Calculated properties

## hydroxylated α-Al2O3(0001), with 15.3 bridging OH per nm², then modified (OH replaced by Cl: 0.7 per nm²), recoil ejection of Cl from the surface, 6.358 eV primary knock-on atom Cl in the topmost position, 1 Cl–Al bond to the slab, directed along the normal toward vacuum, 1.37 nm² cell, 0 K, one simulation
r2SCAN molecular dynamics results
normal translational energy E$_{n}$ of Cl at time 8.8 fs: 6.13 eV
normal translational energy E$_{n}$ of Cl at time 17.8 fs: 5.69 eV
normal translational energy E$_{n}$ of Cl at time 26.8 fs: 5.22 eV
normal translational energy E$_{n}$ of Cl at time 37.3 fs: 4.70 eV
normal translational energy E$_{n}$ of Cl at time 46.3 fs: 4.30 eV
normal translational energy E$_{n}$ of Cl at time 56.8 fs: 3.91 eV